Simulation summary

r²SCAN+rVV10//rev-vdW-DF2 run on the reaction AlCpI* → AlI* + (Cp)* on Al-terminated θ-CuAl2(001) (remark: the same calculation in rev-vdW-DF2 missed its lab check) finished: transition-state energy relative to the adsorbed reactant = 0.19 eV
scalar-relativistic LDA run on isolated Ni⁰–Y⁰ atom pair, lowest electronic state obtained, classical binary collision, repulsive part of the potential only, energy in the centre-of-mass frame (remark: not checked against measurements) finished: diffusion cross-section Q⁽¹⁾ at E = 100 eV = 3.61 Å², diffusion cross-section Q⁽¹⁾ at E = 300 eV = 2.34 Å², diffusion cross-section Q⁽¹⁾ at E = 1000 eV = 1.35 Å², diffusion cross-section Q⁽¹⁾ at E = 3000 eV = 0.711 Å²
DFT (r2SCAN) run on an O vacancy near the interface of amorphous Al2O3 on amorphous InGaZnO4, 2.4 Å into the amorphous InGaZnO4 from interface 1, total charge 0, reaction: the O vacancy + H2 → 2 H on its cations (remark: one path at one site in one model; the H2 is bound to the site; may include a change elsewhere in the stack; not checked against measurements) finished: saddle-point energy relative to the neutral site and H2 at infinite separation = 1.04 eV, energy of the reaction-path end point relative to the neutral site and H2 at infinite separation = -0.47 eV
HSE06-D3(BJ)//r²SCAN+rVV10 run on a-Al2O3 (7.2 OH/nm²), reaction O-H* + MoCl5 → O-MoCl4* + HCl at a full inhibitor layer of hexafluoroacetylacetone (enol) (bound by Hhfac + OH* → C5HO2F6* + H2O; 2.7 per nm²), 1.11 nm² of surface per supercell (remark: not checked against measurements; one patch of a glass that a learned potential made; the slab has a lower form) finished: energy of the transition state with respect to the separated reactants = 1.97 eV, ΔE‡ (from the adsorbed state) = 2.44 eV, increase in TS energy caused by the inhibitor, relative to the uninhibited surface, each at its best site = 3.42 eV, final-state energy with products adsorbed, relative to reactants at infinite separation = 1.50 eV, reaction energy including product desorption, relative to the separated reactants = 0.90 eV
DFT (r2SCAN) run on amorphous GaZnO_x (Ga/Zn = 2/1), O atom (bonded to 1 Ga and 2 Zn; 3.15 Å from the defect) at interstitial H (charge -1; as H on metal; nearest metals Zn at 1.6 Å, Zn at 1.7 Å, Zn at 2.4 Å, Zn at 2.8 Å and Ga at 3.5 Å) (remark: not checked against measurements; a learned potential made the glass; usually not the lowest form at this charge; includes a lasting rearrangement of the glass; without the cell's charged background, about 0.2 eV higher per unit of positive charge; with the core hole its sign may differ) finished: initial-state ΔBE(O 1s) vs. the O mean in the defect-free film = -0.18 eV, initial-state oxygen 1s core-electron binding energy minus that of the same atom without the defect = 0.02 eV
r²SCAN-D4//ωB97X-D3(BJ) run on dissociative electron attachment to gas-phase ZnCl(OCH2CF3) yielding Zn(OCH2CF3)⁻ + Cl (remark: not checked against measurements) finished: 0 K thermochemical limit for the reaction = 2.42 eV
TASK on r²SCAN+rVV10 geometries run on (0001)-oriented wurtzite Al0.67Sc0.33N between shorted (111)-oriented platinum electrodes, 8 cation planes thick, ordered alloy with zigzag chains of the rarer cation, fcc Pt strained to fit the film, abrupt single-domain model, with 1/3 N added for each outermost cation at its top interface, polarized toward the top interface (remark: not checked against measurements) finished: shift in the top-electrode electron injection barrier, referenced to the stoichiometric interface = -0.07 eV
r²SCAN+rVV10 run on clean W(110) surface, reaction TaCl5 → TaCl4* + Cl* at a full inhibitor layer of butanethiol (bound by BuSH → C4H9* + S* + ½ H2; 2.7 per nm²), less one molecule per cell,, 1.48 nm² of surface per supercell (remark: not checked against measurements; an unconfirmed saddle; the inhibitors move aside, over an unknown barrier) finished: energy of the transition state with respect to the separated reactants = -3.09 eV, ΔE‡ (from the adsorbed state) = 0.32 eV
scalar-relativistic r²SCAN run on an isolated pair of neutral Zn and Zr atoms, lowest electronic state found, positive if the Zr end is positive finished: dipole at 2.2 Å internuclear separation = 0.91 D, dipole at 2.4 Å internuclear separation = 0.72 D, dipole at 2.6 Å internuclear separation = 0.69 D
PBE0-D3(BJ) run on the gas-phase reaction SiEtCl3 → SiHCl3 + C2H4 finished: absolute wavenumber of the transition state's imaginary normal mode = 410 1/cm, breaking C-H bond length in the transition state = 1.878 Å, breaking Si-C bond length in the transition state = 2.140 Å, dTS(Si-H), forming bond = 1.535 Å
transition-state theory on ωB97M(2)//PBE0-D3(BJ) run on gas-phase reaction SiMe2(OMe)2 + NH3 → SiMe(NH2)(OMe)2 + CH4 (remark: not checked against measurements; the barrier from the reactants' complex may be much higher) finished: log10 of the pseudo-first-order rate constant in s⁻¹ at 100 Pa of co-reactant and 200 °C = -21.1, log10 of the pseudo-first-order rate constant in s⁻¹ at 100 Pa of co-reactant and 300 °C = -17.0, log10 of the pseudo-first-order rate constant in s⁻¹ at 100 Pa of co-reactant and 400 °C = -14.1
ωB97X-D3(BJ) run on gas-phase reaction CH3CH2SH + Si(O)(OSiH3)3 → CH2CH2SH + Si(OH)(OSiH3)3, second reactant: a molecular model of a non-bridging oxygen, which is an Si-O radical; surface modeled: silica finished: first reactant's reacting C–H bond length = 1.10 Å, Mayer bond order in reactant 1 of the C–H bond involved in the reaction = 0.97, Hirshfeld charge of the reaction-site C atom in the first reactant = -0.12 e
ωB97M-V/SMD//B3LYP-D4 run on Zr(OH)3-OZr(OH)3 + HF2⁻ + NH4⁺ reaction (aqueous, Zr-O cleavage, ZrO2 cluster model), route starting with metal binding of the new group, in 1 M pre-associated etchant with 3 extra explicit solvent waters (remark: this method missed its lab check; rough, as its top isn't a saddle; the metal has fewer neighbors than in many solids, so may react far more easily than its film; the metal may hold too few waters; ωB97M-V's barriers on metals are below measured ones; forms with a further bridge, which can be much lower, were left out) finished: contribution of the gas-phase electronic energy to Δ‡G at T = 25 °C = 96.4 kJ/mol, solvation part of ΔG_act (continuum model, T = 25 °C) = -40.5 kJ/mol, zero-point energy contribution to the Gibbs free energy of activation at 25 °C = -0.1 kJ/mol, ΔH_therm contribution to ΔG‡(25 °C) = 0.7 kJ/mol, −TΔS contribution to ΔG‡ at 25 °C = -2.9 kJ/mol
r²SCAN with spin–orbit coupling run on Y3Au2 [P4/mbm], relaxed using the r2SCAN functional finished: G/A (ballistic) across (001) = 0.283 ×10¹⁵ S/m², G/A (ballistic) across (100) = 0.158 ×10¹⁵ S/m², G/A (ballistic) across (110) = 0.151 ×10¹⁵ S/m², G/A (ballistic) across (101) = 0.267 ×10¹⁵ S/m², G/A (ballistic) across (111) = 0.253 ×10¹⁵ S/m²
RPBE//r²SCAN+rVV10 run on clean (001) surface of C54-type TiSi2, reaction Si(nPr)(OMe)3 → Si(nPr)(OMe)2* + OMe* (Si(nPr)(OMe)3 = trimethoxy(propyl)silane), 1.57 nm² of surface per supercell (remark: r2SCAN+rVV10 missed its lab check on barriers; the slab has a lower form) finished: energy of the transition state with respect to the separated reactants = 0.09 eV
r²SCAN+rVV10 run on (0001) slab in vacuum with 2 cation layers cleaved from bulk wurtzite GaN (space group P6_3mc), 3 each of F⁻ and H⁺ adsorbed on the positive and negative surfaces, respectively, per 2×2 cell of 35 Å² (remark: not checked against measurements) finished: mean bond distance from F to its 2 nearest-neighbor cations at the surface the polarization points toward = 2.08 Å, average Bader charge of 2-fold coordinated F on the positive polar surface = -0.77 e, mean bond distance from N to its 4 nearest-neighbor cations at the surface the polarization points toward = 1.96 Å, average Bader charge of 4-fold coordinated N on the positive polar surface = -1.59 e
ωB97M-V//r²SCAN+rVV10 run on EtOH adsorbed on hydroxylated anatase TiO2(001), with 4.7 terminal OH per nm², molecular adsorbate, areal density 0.78 nm⁻² (remark: not checked against measurements; the real surface's reconstruction is left out) finished: adsorption energy (negative if bound) = -0.88 eV
r²SCAN with a full core hole run on amorphous In-Ga-Zn oxide (In:Ga:Zn = 1:1:2), O atom (neighbours Zn at 1.90 Å (which has 3 O), Zn at 1.98 Å (4 O), Zn at 2.00 Å (4 O), In at 2.24 Å (6 O); 2.55 Å from the defect) at an O vacancy (charge +2; the missing O was bonded to 2 In and 2 Zn; nearest metals Zn at 2.1 Å, In at 2.1 Å, In at 2.5 Å, Zn at 2.7 Å and Zn at 3.3 Å) (remark: such values missed their lab check; a learned potential made the glass) finished: change in oxygen K-edge X-ray absorption onset energy from that of the same atom without the defect = -0.20 eV, O K-edge XANES centroid shift (same atom, with defect minus without) = -0.05 eV
DFT (r2SCAN) run on amorphous InGaZnO4 generated with a cooling rate of 270 K/ps, Zn atom (bonded to 4 O; to 5 O without the defect; 2.59 Å from the defect) at an O vacancy (charge 0; the missing O was bonded to 1 In, 2 Ga and 1 Zn; nearest metals In at 1.2 Å, Ga at 1.7 Å, Ga at 2.3 Å, Zn at 2.6 Å and In at 3.6 Å) (remark: not checked against measurements; a learned potential made the glass; with the core hole its sign may differ) finished: initial-state ΔBE(Zn 1s) vs. the Zn mean in the defect-free film = 0.21 eV, initial-state zinc 1s core-electron binding energy minus that of the same atom without the defect = 0.43 eV
RPBE//rev-vdW-DF2 run on surface-bound CHCHCHC on aluminum-terminated RuAl(100) (remark: the same calculation in rev-vdW-DF2 missed its lab check) finished: formation energy relative to CH4(g) and H2(g) = 6.48 eV
r²SCAN ΔSCF run on germanium, point defect In_{Ge}, at the measured lattice, charge -1, atom: Ge with 3 Ge at 2.43 Å and 1 In at 2.55 Å, 2.6 Å from the defect (remark: such values missed their lab check; one k-point can split like atoms by about 0.3 eV) finished: Ge 2p binding energy shift with respect to the pristine bulk = -0.61 eV, Ge 2p initial-state CLS vs. defect-free bulk = -0.59 eV, final-state relaxation contribution to the Ge 2p BE shift from the perfect-lattice value = -0.02 eV
HSE06 on r²SCAN geometries run on an extra Sb atom in amorphous Si2N2O, charge 0, mean over cells' lowest sites (remark: not checked against measurements; a learned potential made the glass; the guest binds to a flaw of the glass in some cells; the glass settled further in some cells) finished: insertion energy relative to an isolated Sb atom = 0.32 eV
a mean-field microkinetic model on r²SCAN+rVV10//rev-vdW-DF2 (worse than guessing on published processes) run on IrSi growth on Si-terminated IrSi(011) (unit cell with b < a < c) by thermal ALD with IrH(PF3)4 dosed first and SiH3Cl second, doses: 10 Pa for 2 s then 100 Pa for 10 s, with 5 s purges (remark: this model missed its lab check; growth from the precursor alone may be false; saturation is unsure, as dense layers rebuild the surface; no growth of IrSi; that may be false, as this functional puts deposition too far uphill) finished: net Ir growth per cycle at 100 °C = 0.00 atoms/nm², net Si growth per cycle at 100 °C = 0.00 atoms/nm²
hybrid DFT (HSE06) run on interstitial C near the interface of SiO2 on the polar faces of 4H-SiC, 6.1 Å into the 4H-SiC from interface 2, the C face, (000-1), of 4H-SiC against SiO2, bonded to 1 C + 2 Si at charge +2, bonded to 4 Si at charge -2 (remark: one site in one model) finished: total spin magnetic moment (q = +1) = 1 μ_B, shortest bond length of the C atom, to C, charge state +1 = 1.304 Å, IAO-based partial atomic charge on C at total charge +1 = -0.53 e, largest local magnetic moment by Hirshfeld analysis, on C, charge state +1 = 0.41 μ_B